{"compound": "Al4Sb3As", "space_group": "P-43m, no. 215", "system": "Hf substituting for Al (HfAl), ordered phase of the alloy", "method": "DD-RSH-CAM", "nearest-neighbour Hf–As distance, charge state +1 [angstrom]": 2.63, "off-centre displacement of the Hf atom at charge +1 [angstrom]": 0.10}